Crystal & Symmetry & Theory & Result \\
\hline
MgZn2O3 & Immm & r²SCAN & ΔHf -2.02 eV/atom \\
Ba3LaZr2Ti2N8 & Pm, No. 6 & r2SCAN+rVV10 & mean atomic volume 16.4 Å³/atom \\